First-principles data

transition-state theory on RPBE//r2SCAN+rVV10 gives the etch step (*N)2(*NH)SiCl + HF(g) → (*N)2SiClF···*NH2 (HF adding across the Si-N back bond (to *NH)) on β-Si₃N₄(0001) with NH₂ and NH coverages of 6.0 and 6.0 nm⁻² (simulation cell of 1.50 nm²) (remark: r2SCAN+rVV10 missed its lab check on barriers) a log10 of the elementary-step rate per free surface site in s⁻¹ from the gas at p = 1 Torr and T = 250 °C of -11.6, a log10 of the elementary-step rate per free surface site in s⁻¹ from the gas at p = 1 Torr and T = 600 °C of -6.0, a log10 of the forward rate constant (s⁻¹) at 25 °C, starting from the adsorbed reactant of -18.9, a log10 of the forward rate constant (s⁻¹) at 250 °C, starting from the adsorbed reactant of -5.5 and a log10 of the forward rate constant (s⁻¹) at 600 °C, starting from the adsorbed reactant of 1.7.
transition-state theory on HSE06-D3(BJ)//r2SCAN+rVV10 predicts that the reaction SiCl2(g) + Cl* → SiCl3* (insertion in a surface bond) at a surface Si atom on Si(110) surface covered with adsorbed chlorine (A = 1.25 nm² per surface cell) (remark: not checked against measurements; includes the strain of a crowded layer) has a common logarithm of the barrier-crossing frequency per free site, in s⁻¹, from the gas at 1 Torr and 400 °C of -5.9, a common logarithm of the barrier-crossing frequency per free site, in s⁻¹, from the gas at 1 Torr and 600 °C of -4.3, a common logarithm of the barrier-crossing frequency per free site, in s⁻¹, from the gas at 1 Torr and 800 °C of -3.2, a common logarithm of the barrier-crossing frequency per free site, in s⁻¹, from the gas at 1 Torr and 1000 °C of -2.5, a base-10 logarithm of the rate constant (s⁻¹) at 400 °C, with the adsorbed state as the initial state of 1.9 and a base-10 logarithm of the rate constant (s⁻¹) at 600 °C, with the adsorbed state as the initial state of 4.0.
transition-state theory on rev-vdW-DF2//r2SCAN+rVV10 gives the etch step (*O)3Si(OH) + HCl(g) → (*O)2SiCl(OH) + *OH (HCl breaking the Si-O back bond) on α-cristobalite SiO₂(101) with 4.9 single Si-OH groups per nm² (surface area of 1.63 nm² per cell) (remark: r2SCAN+rVV10 missed its lab check on barriers) a log10 of the gas-surface reaction rate per open site in s⁻¹ at 1 Torr and 25 °C, gas phase as the initial state of -16.3, a log10 of the gas-surface reaction rate per open site in s⁻¹ at 1 Torr and 250 °C, gas phase as the initial state of -8.6, a log10 of the gas-surface reaction rate per open site in s⁻¹ at 1 Torr and 600 °C, gas phase as the initial state of -4.4, a base-10 logarithm of the forward rate constant in s⁻¹ at 25 °C, with the adsorbed state as the initial state of -12.2, a base-10 logarithm of the forward rate constant in s⁻¹ at 250 °C, with the adsorbed state as the initial state of -1.9 and a base-10 logarithm of the forward rate constant in s⁻¹ at 600 °C, with the adsorbed state as the initial state of 3.6.
transition-state theory on rev-vdW-DF2//r2SCAN+rVV10 gives the etch step (*Ge)3Ge(OH) + HF(g) → (*Ge)2GeF(OH) + *GeH (HF breaking the Ge-Ge back bond) on Ge(111) surface with each topmost Ge atom bonded to one H atom (simulation cell of 1.25 nm²) (remark: r2SCAN+rVV10 missed its lab check on barriers; a structure isn't fully relaxed) a log10 of the elementary-step rate per free surface site in s⁻¹ from the gas at p = 1 Torr and T = 25 °C of -21.3, a log10 of the elementary-step rate per free surface site in s⁻¹ from the gas at p = 1 Torr and T = 250 °C of -10.9 and a log10 of the elementary-step rate per free surface site in s⁻¹ from the gas at p = 1 Torr and T = 600 °C of -5.2.
transition-state theory on rev-vdW-DF2//r2SCAN+rVV10 predicts that the reaction Si2H6(g) + H* → SiH3* + SiH4(g) (exchange with a surface group; the molecule's Si atom gives one of its own H atoms to the leaving group, and takes the surface's) at a surface Si atom on H-terminated Si(001)-(2×1) with a subsurface P neighbour (one atom, just below the reaction site) (A = 2.36 nm² per surface cell) (remark: not checked against measurements) has a common logarithm of the barrier-crossing frequency per free site, in s⁻¹, from the gas at 1 Torr and 400 °C of -8.8, a common logarithm of the barrier-crossing frequency per free site, in s⁻¹, from the gas at 1 Torr and 600 °C of -6.2, a common logarithm of the barrier-crossing frequency per free site, in s⁻¹, from the gas at 1 Torr and 800 °C of -4.5, a common logarithm of the barrier-crossing frequency per free site, in s⁻¹, from the gas at 1 Torr and 1000 °C of -3.3, a base-10 logarithm of the rate constant (s⁻¹) at 400 °C, with the adsorbed state as the initial state of -0.3 and a base-10 logarithm of the rate constant (s⁻¹) at 600 °C, with the adsorbed state as the initial state of 2.7.
transition-state theory on RPBE//r2SCAN+rVV10 predicts that the reaction Ga(CH3)3(g) + H* → Ga(CH3)2* + CH4(g) (exchange with a surface group; the molecule's C atom bonds to the surface group's H atom, and the rest of the molecule stays on the surface) at a surface N adatom on H-passivated GaN(0001) (2×2) surface with N adatoms (A = 1.05 nm² per surface cell) (remark: not checked against measurements; a lower path may exist) has a common logarithm of the barrier-crossing frequency per free site, in s⁻¹, from the gas at 1 Torr and 700 °C of -6.8, a common logarithm of the barrier-crossing frequency per free site, in s⁻¹, from the gas at 1 Torr and 900 °C of -5.5 and a common logarithm of the barrier-crossing frequency per free site, in s⁻¹, from the gas at 1 Torr and 1100 °C of -4.5.
transition-state theory on HSE06-D3(BJ)//r2SCAN+rVV10 predicts that the reaction GeH4(g) → GeH3* + H* (dissociative adsorption) at the two atoms of one dimer (bare Si and bare Si) on clean Si(001)-2×1, with one As atom just under the site (2.36 nm² cell) (remark: r2SCAN+rVV10 missed its lab check on barriers; its electronic state is in doubt) has a common logarithm of the barrier-crossing frequency per free site, in s⁻¹, from the gas at 1 Torr and 400 °C of 2.7, a common logarithm of the barrier-crossing frequency per free site, in s⁻¹, from the gas at 1 Torr and 600 °C of 2.8, a common logarithm of the barrier-crossing frequency per free site, in s⁻¹, from the gas at 1 Torr and 800 °C of 2.9, a common logarithm of the barrier-crossing frequency per free site, in s⁻¹, from the gas at 1 Torr and 1000 °C of 3.0, a base-10 logarithm of the rate constant (s⁻¹) at 400 °C, with the adsorbed state as the initial state of 8.9 and a base-10 logarithm of the rate constant (s⁻¹) at 600 °C, with the adsorbed state as the initial state of 9.7.
transition-state theory on RPBE//r2SCAN+rVV10 predicts that the etch step (*Ge)(*GeH)(*Si)SiH + H2O(g) → (*Ge)(*GeH)SiH(OH) + *SiH (H2O breaking the Si-Si back bond) on (100)-oriented Si₀.₅Ge₀.₅ with a 2×1 surface whose dimer atoms each carry one H (reacting Si initially bonded to H (1.49 Å), Si (2.36 Å), Ge (2.40 Å) and Ge (2.45 Å), breaking the 2.36 Å bond, cell area 1.22 nm²) (remark: r2SCAN+rVV10 missed its lab check on barriers; one random arrangement of the alloy) has a log10 of the elementary-step rate per free surface site in s⁻¹ from the gas at p = 1 Torr and T = 25 °C of -25.5, a log10 of the elementary-step rate per free surface site in s⁻¹ from the gas at p = 1 Torr and T = 250 °C of -13.6 and a log10 of the elementary-step rate per free surface site in s⁻¹ from the gas at p = 1 Torr and T = 600 °C of -7.1.
transition-state theory on r2SCAN+rVV10 gives the etch step (*NH)2(*O)SiF + HF(g) → (*NH)2SiF2 + *OH (HF breaking the Si-O back bond) on a-Si₂N₂O with coverages of 1.7 nm⁻² for NH₂, 3.4 nm⁻² for OH and 3.4 nm⁻² for NH (Si center with initial d(Si–F) = 1.59 Å, d(Si–O) = 1.64 Å and d(Si–N) = 1.69, 1.71 Å, breaking the 1.64 Å bond, cell area 1.18 nm²) (remark: this method missed its lab check on barriers; its edge-sharing tetrahedra may be unusually reactive; one patch of a glass that a learned potential made; one site of one small amorphous model; the surface is metastable, as it has a lower form) a log10 of the elementary-step rate per free surface site in s⁻¹ from the gas at p = 1 Torr and T = 25 °C of -12.1, a log10 of the elementary-step rate per free surface site in s⁻¹ from the gas at p = 1 Torr and T = 250 °C of -5.8, a log10 of the elementary-step rate per free surface site in s⁻¹ from the gas at p = 1 Torr and T = 600 °C of -2.4, a log10 of the forward rate constant (s⁻¹) at 25 °C, starting from the adsorbed reactant of -9.8, a log10 of the forward rate constant (s⁻¹) at 250 °C, starting from the adsorbed reactant of -0.4 and a log10 of the forward rate constant (s⁻¹) at 600 °C, starting from the adsorbed reactant of 4.5.
transition-state theory on rev-vdW-DF2//r2SCAN+rVV10 gives the ligand transfer O* + SO2Cl2 → O-SO2Cl* + Cl*, which hands Cl to a top Hf atom (originally bonded to 6 O) on clean monoclinic HfO₂(-111) surface (surface area of 1.31 nm² per cell) (remark: not checked against measurements; the barrier may be largely the molecule's release from another site; the ligand ends on another atom) a log10 of the gas-surface reaction rate per open site in s⁻¹ at 1 Torr and 150 °C, gas phase as the initial state of 4.5, a log10 of the gas-surface reaction rate per open site in s⁻¹ at 1 Torr and 250 °C, gas phase as the initial state of 3.7, a log10 of the gas-surface reaction rate per open site in s⁻¹ at 1 Torr and 350 °C, gas phase as the initial state of 3.2, a base-10 logarithm of the forward rate constant in s⁻¹ at 150 °C, with the adsorbed state as the initial state of 8.4, a base-10 logarithm of the forward rate constant in s⁻¹ at 250 °C, with the adsorbed state as the initial state of 9.1 and a base-10 logarithm of the forward rate constant in s⁻¹ at 350 °C, with the adsorbed state as the initial state of 9.6.
transition-state theory on rev-vdW-DF2//r2SCAN+rVV10 gives the etch step NF3(g) → F (on 1 Al) + 2 F (each on 2 Al) + N (on 2 Al and 2 Ni) (NF3 breaking its N-F bond) on bare NiAl(110) (0.92 nm² cell) (remark: not checked against measurements) a log10 of the gas-surface reaction rate per open site in s⁻¹ at 1 Torr and 25 °C, gas phase as the initial state of 0.1, a log10 of the gas-surface reaction rate per open site in s⁻¹ at 1 Torr and 250 °C, gas phase as the initial state of 1.0, a log10 of the gas-surface reaction rate per open site in s⁻¹ at 1 Torr and 600 °C, gas phase as the initial state of 1.7 and a base-10 logarithm of the forward rate constant in s⁻¹ at 25 °C, with the adsorbed state as the initial state of 8.8.
transition-state theory on r2SCAN+rVV10 gives the reaction O-H* + GaMe3 → O-GaMe2* + CH4 (first ligand exchange) on hydroxylated monoclinic ZrO2(-111), with 2.3 terminal OH, 2.3 bridging OH and 2.3 H2O per nm² (1.33 nm² cell) (remark: this method missed its lab check on barriers) a common logarithm of the barrier-crossing frequency per free site, in s⁻¹, from the gas at 1 Torr and 200 °C of 3.8, a common logarithm of the barrier-crossing frequency per free site, in s⁻¹, from the gas at 1 Torr and 300 °C of 3.1 and a common logarithm of the barrier-crossing frequency per free site, in s⁻¹, from the gas at 1 Torr and 400 °C of 2.6.